Simulation summary

Task: estimate the r2SCAN+D4 result for the (001) surface plane of rubidium pentafluoroantimonate (Rb₂SbF₅) (Cmcm) (film thickness 13.6 Å) (remark: doubtful: it includes the strain energy of another functional's geometry).
Answer: specific surface energy 0.33 J/m^2

Q: What does MACE-MPA-0 (machine-learned potential) give for VCr₈(100) surface (I4/mmm) (film thickness 4.2 Å)?
A: The specific surface energy is 3.35 J/m^2.

Task: estimate the PBEsol+SOC result for CoPd₂(001) surface (Immm) (film thickness 8.1 Å).
Answer: specific surface energy 2.09 J/m^2

Task: estimate the r2SCAN result for ZrTi₂Nb₆(010) surface (C2/m) (film thickness 4.6 Å).
Answer: specific surface energy 1.98 J/m^2